Task: estimate the r2SCAN meta-GGA result for tetragonal LaIrPt2Si (space group P4mm).
Answer: electron-phonon resistivity at 300 K 13.4 micro-ohm cm

Task: estimate the HSE06 hybrid DFT result for orthorhombic TiSn3O8 (space group Immm).
Answer: total magnetic moment per atom 0.00 μ_B/atom

Q: What does HSE06 hybrid DFT give for tetragonal ZnIn2SnAs4 (space group I-4)?
A: The computed bandgap energy is 0.37 eV.

Task: estimate the r²SCAN+U result for La3TiO6 (space group Cmc21).
Answer: ΔHf -3.60 eV per atom

Q: What does r²SCAN+rVV10 give for orthorhombic CaSb2S4 (space group Pnma)?
A: The ΔHf is -0.90 eV per atom.

Task: estimate the Boltzmann equation in r²SCAN result for cubic TaPtGa (space group F-43m) (temperature: 300).
Answer: mean phonon thermal conductivity at 300 K calculated with the r2SCAN functional 30.4 W/mK, worst-direction phonon thermal conductivity kph at 300 K (Boltzmann transport, r2SCAN) 30.41 W/mK, ratio of maximum to minimum directional lattice thermal conductivity at 300 K from the Boltzmann transport equation with the r2SCAN functional 1.00, r2SCAN BTE mode-averaged phonon linewidth normalized by frequency at 300 K 0.30 % and fraction of the phonon thermal conductivity carried by interband tunneling at 300 K (r2SCAN BTE) 1.00 %

Task: estimate the r2SCAN meta-GGA result for the (110) surface of MnCr2O6 (space group P42/mnm).
Answer: surface energy σ 1.08 J m-2

Task: estimate the r2SCAN meta-GGA result for tetragonal ZrBeP2 (space group I-42d).
Answer: D_calc 3.28 g/cm³, energy relative to competing phases 435 meV/atom and cohesive energy 4.59 eV per atom

Task: estimate the DFT (PBEsol) result for rhombohedral ordered ScSe0.5S0.5 (space group R3m).
Answer: bulk modulus B0 101 GPa

Task: estimate the DD-r²SCANH with spin-orbit coupling result for orthorhombic ThVO4Br (space group Cmcm).
Answer: Eg^dir − Eg (DD-r2SCANH) 0.02 eV

Q: What does r2SCAN meta-GGA give for tetragonal NiSc4N4H (space group I4/mmm)?
A: The average volume per atom is 10.6 Å³ per atom.

Task: estimate the derived from displacements and Berry phases for the dielectric response (r²SCAN) result for orthorhombic CaMgMn2O4 (space group Cmmm).
Answer: mean infrared-active phonon frequency 222 1/cm

Task: estimate the HSE06 hybrid DFT result for rock-salt MgS (space group Fm-3m).
Answer: computed Eg^dir 4.86 eV

Task: estimate the G0W0 with the Bethe-Salpeter equation (from r²SCAN) result for orthorhombic BaTiO3 (space group Amm2) (remark: estimated for the indirect exciton, with the direct one at 4.13 eV).
Answer: computed optical energy gap from BSE on top of G0W0 3.67 eV
In the lab, BaTiO3 (tetragonal perovskite) shows a band gap of 3.2 eV (approximate value).

Task: estimate the r²SCAN+U result for trigonal MnGe(BO3)2 (space group P312).
Answer: highest magnetic moment on any atom 4.32 Bohr magnetons, net magnetization 0.00 T and energy change from FM to the most stable non-FM ordering -3 meV per magnetic atom

Q: What does r2SCAN meta-GGA give for orthorhombic AgPtRhO4 (space group Imma)?
A: The strongest IR peak position is 531 1/cm, the maximum IR mode intensity is 1252 km/mol per formula unit, the ΣI_IR/V (all modes) is 36.14 km/mol per Å³, the IR intensity ratio I_max/ΣI is 39 % and the frequency of the highest optical mode at q = 0 neglecting LO–TO splitting is 625 1/cm.

Task: estimate the r2SCAN meta-GGA result for the (0001) surface of LuBO3 (space group P63/m).
Answer: surface energy σ 1.31 J m-2

Task: estimate the r2SCAN meta-GGA result for rhombohedral Mo2CH (space group R-3m).
Answer: D_calc 8.99 g/cm³, energy relative to competing phases 38 meV/atom, cohesive energy 5.42 eV per atom and density of states at the Fermi energy 0.44 per eV per atom

Q: What does Meep, on r²SCAN with the gap of HSE06 give for Dy2Ti2O7 (space group Fd-3m)?
A: The extinction ratio of the wire-grid polariser at a wavelength of 193 nm is 22.8 dB and the transmission of the wire grid at 193 nm is 33 %.

Q: What does derived from AMSET without the carriers' screening of phonons (r²SCAN's bands fitted to HSE06's, with spin-orbit coupling), and from the phonons' Boltzmann equation (r²SCAN+rVV10) give for monoclinic CuMgInTe3 (space group Cm)?
A: The ZT_max (p-type, T = 600 K, κph scaled from 300 K) is 0.29.

Q: What does r2SCAN meta-GGA give for cubic NaZn13 (space group Fm-3c)?
A: The total magnetic moment per atom is 0.00 μ_B/atom.

Q: What does HSE06, of the electrons alone, at long wavelengths give for tetragonal Ti3Po2O10 (space group P-4m2)?
A: The Δn is 0.353 and the real part of the refractive index is 2.689.

Task: estimate the r²SCAN+U result for triclinic Na4Cu2TiSnO8 (space group P-1).
Answer: average volume per atom 11.0 Å³ per atom

Q: What does Meep, on r²SCAN give for cubic ZrB12 (space group Fm-3m)?
A: The extinction ratio of the wire-grid polariser at a wavelength of 365 nm is 23.5 dB and the transmission of the wire grid at 365 nm is 67 %.